Simulation summary

- triclinic V$_{3}$O$_{5}$F (P$\bar{1}$): r²SCAN+U nearest-neighbour bond length d(V–O) 1.77 Å, nearest-neighbour bond length d(V–F) 1.96 Å
- cubic Cs$_{2}$LiNpCl$_{6}$ (Fm$\bar{3}$m): r²SCAN+U nearest-neighbour bond length d(Li–Cl) 2.60 Å, nearest-neighbour bond length d(Np–Cl) 2.74 Å, nearest-neighbour bond length d(Cs–Cl) 3.77 Å
- hexagonal Ag$_{3}$Sn (P6$_{3}$/mmc): r2SCAN minimum Ag–Ag interatomic distance 2.94 Å, nearest-neighbour bond length d(Ag–Sn) 2.98 Å
- monoclinic Rb$_{2}$KNa$_{3}$Br$_{6}$ (C2/m): r²SCAN+rVV10 nearest-neighbour bond length d(Na–Br) 2.99 Å, nearest-neighbour bond length d(K–Br) 3.27 Å, nearest-neighbour bond length d(Rb–Br) 3.33 Å
- rhombohedral Cr$_{2}$W$_{3}$O$_{12}$ (R$\bar{3}$): r²SCAN+U nearest-neighbour bond length d(W–O) 1.77 Å, nearest-neighbour bond length d(Cr–O) 1.95 Å
- tetragonal Fr$_{4}$RhO$_{5}$ (I4): r2SCAN nearest-neighbour bond length d(Rh–O) 1.83 Å, nearest-neighbour bond length d(Fr–O) 2.93 Å
- orthorhombic SrMg$_{5}$Ni$_{2}$ (Immm): r2SCAN nearest-neighbour bond length d(Mg–Ni) 2.53 Å, nearest-neighbour bond length d(Sr–Ni) 3.34 Å
- monoclinic Na$_{3}$TbEr$_{2}$O$_{6}$ (C2/m): r2SCAN nearest-neighbour bond length d(Er–O) 2.26 Å, nearest-neighbour bond length d(Tb–O) 2.30 Å, nearest-neighbour bond length d(Na–O) 2.48 Å
- hexagonal Hf$_{3}$GeC$_{2}$ (P6$_{3}$/mmc): r2SCAN nearest-neighbour bond length d(Hf–C) 2.24 Å, nearest-neighbour bond length d(Hf–Ge) 2.85 Å
- orthorhombic CaMg$_{5}$Sn$_{2}$ (Immm): r2SCAN nearest-neighbour bond length d(Mg–Sn) 2.87 Å, nearest-neighbour bond length d(Ca–Sn) 3.33 Å
- monoclinic InGeO$_{3}$ (C2/c): r2SCAN nearest-neighbour bond length d(Ge–O) 1.72 Å, nearest-neighbour bond length d(In–O) 2.13 Å
- rhombohedral Ba$_{2}$AgP (R$\bar{3}$m): r²SCAN+rVV10 nearest-neighbour bond length d(Ba–P) 3.18 Å, nearest-neighbour bond length d(Ba–Ag) 3.54 Å
- cubic SrAgAu$_{4}$ (F$\bar{4}$3m): r2SCAN minimum Au–Au interatomic distance 2.78 Å, nearest-neighbour bond length d(Ag–Au) 3.28 Å, nearest-neighbour bond length d(Sr–Au) 3.28 Å
- monoclinic Cs$_{3}$InPu$_{2}$Br$_{9}$ (C2/m): r²SCAN+rVV10 nearest-neighbour bond length d(Pu–Br) 2.86 Å, nearest-neighbour bond length d(In–Br) 3.05 Å, nearest-neighbour bond length d(Cs–Br) 3.64 Å
- cubic Ti$_{2}$VW (F$\bar{4}$3m): r2SCAN minimum Ti–Ti interatomic distance 2.73 Å, nearest-neighbour bond length d(Ti–V) 2.73 Å, nearest-neighbour bond length d(Ti–W) 2.73 Å
- triclinic FeSb$_{2}$F$_{12}$ (P$\bar{1}$): r²SCAN+U+rVV10 nearest-neighbour bond length d(Sb–F) 1.85 Å, nearest-neighbour bond length d(Fe–F) 2.05 Å
- tetragonal Y$_{5}$SnSi$_{2}$ (I4/mcm): r2SCAN nearest-neighbour bond length d(Y–Si) 2.91 Å, nearest-neighbour bond length d(Y–Sn) 3.29 Å
- monoclinic Ba$_{20}$PtRu$_{11}$O$_{48}$ (Pm): r2SCAN nearest-neighbour bond length d(Ru–O) 1.86 Å, nearest-neighbour bond length d(Pt–O) 2.01 Å, nearest-neighbour bond length d(Ba–O) 2.51 Å
- orthorhombic SrRh$_{3}$BAs (Cmcm): r2SCAN nearest-neighbour bond length d(Rh–B) 2.02 Å, nearest-neighbour bond length d(Rh–As) 2.36 Å, nearest-neighbour bond length d(Sr–Rh) 2.97 Å
- orthorhombic LaIrSi$_{2}$ (Cmcm): r2SCAN nearest-neighbour bond length d(Ir–Si) 2.37 Å, nearest-neighbour bond length d(La–Si) 3.22 Å
- monoclinic Mg$_{4}$Pt$_{2}$In$_{3}$ (C2/m): r2SCAN nearest-neighbour bond length d(Mg–Pt) 2.67 Å, nearest-neighbour bond length d(Pt–In) 2.79 Å
- orthorhombic ScMn$_{2}$CP (Cmcm): r2SCAN nearest-neighbour bond length d(Mn–C) 1.82 Å, nearest-neighbour bond length d(Mn–P) 2.31 Å, nearest-neighbour bond length d(Sc–C) 2.45 Å
- orthorhombic ScHf$_{3}$ (Pmm2): r2SCAN minimum Hf–Hf interatomic distance 3.12 Å, nearest-neighbour bond length d(Sc–Hf) 3.13 Å
- rhombohedral K$_{4}$ScPa$_{3}$Te$_{8}$ (R$\bar{3}$m): r²SCAN+rVV10 nearest-neighbour bond length d(Sc–Te) 3.00 Å, nearest-neighbour bond length d(Pa–Te) 3.13 Å, nearest-neighbour bond length d(K–Te) 3.42 Å
- 1H-CaAlSi: r2SCAN nearest-neighbour bond length d(Al–Si) 2.42 Å, nearest-neighbour bond length d(Ca–Al) 3.27 Å
- VP5O15 (P21/m): r²SCAN+rVV10 nearest-neighbour bond length d(P–O) 1.45 Å, nearest-neighbour bond length d(V–O) 1.82 Å
- monoclinic Fe$_{9}$Al$_{15}$O$_{32}$ (C2): r²SCAN+U nearest-neighbour bond length d(Al–O) 1.90 Å, nearest-neighbour bond length d(Fe–O) 1.97 Å
- rhombohedral ZrTiZn$_{17}$ (R3m): r2SCAN minimum Zn–Zn interatomic distance 2.44 Å, nearest-neighbour bond length d(Ti–Zn) 2.88 Å, nearest-neighbour bond length d(Zr–Zn) 2.99 Å
- triclinic C$_{6}$H$_{7}$ClN$_{2}$O$_{2}$ (P$\bar{1}$): r²SCAN+rVV10 nearest-neighbour bond length d(H–O) 1.00 Å, nearest-neighbour bond length d(H–N) 1.02 Å, nearest-neighbour bond length d(C–H) 1.08 Å, nearest-neighbour bond length d(C–O) 1.22 Å, nearest-neighbour bond length d(C–N) 1.32 Å, minimum C–C interatomic distance 1.37 Å
- tetragonal Nb$_{4}$NiSi (I422): r2SCAN nearest-neighbour bond length d(Ni–Si) 2.50 Å, nearest-neighbour bond length d(Nb–Ni) 2.64 Å
- monoclinic C$_{18}$H$_{16}$Ge (C2/c): r²SCAN+rVV10 nearest-neighbour bond length d(C–H) 1.08 Å, minimum C–C interatomic distance 1.22 Å, nearest-neighbour bond length d(Ge–C) 1.90 Å
- rhombohedral BaPdO$_{3}$ (R$\bar{3}$m): r2SCAN nearest-neighbour bond length d(Pd–O) 1.99 Å, nearest-neighbour bond length d(Ba–O) 2.88 Å